{"compound": "180° DW on (10-10) in wurtzite-type Al0.667Sc0.167Y0.167N", "system": "zigzag-type IDB*, one random solid-solution snapshot, N = 216 sites", "method": "r²SCAN on r²SCAN+rVV10 geometries", "remark": "not checked against measurements", "wall energy [mJ/m²]": 150, "mean barrier for the wall to move one step, held flat [mJ/m²]": 376}
{"compound": "(100) 180° DW in polar Pca21-phase HfO2", "system": "tetragonal distortion pattern preserved, polar layers offset by half a unit cell, strain perpendicular to the polar axis of -3% along a and 0% along b", "method": "HSE06 on r²SCAN+rVV10 geometries", "remark": "not checked against measurements; the cell's two walls differ", "wall energy [mJ/m²]": 479.7, "barrier for the whole wall to move one step (with oxygen staying in its cation tetrahedron) [mJ/m²]": 0.5}
{"compound": "180° DW on (21-30) in wurtzite-type Ga0.630Sc0.370N", "system": "IDB* wall with one kink per 2.5 unit cells, moving by kink propagation, one random alloy configuration with 216 sites", "method": "PBEsol on r²SCAN+rVV10 geometries", "remark": "not checked against measurements", "wall energy [mJ/m²]": 205}
{"compound": "180° DW on (11-20) in wurtzite-type Zn0.750Ca0.250O", "system": "armchair 180° wall, one random site decoration, 240 sites", "method": "PBEsol on r²SCAN+rVV10 geometries", "remark": "not checked against measurements", "wall energy [mJ/m²]": 144, "mean barrier for the wall to move one step, held flat [mJ/m²]": 81}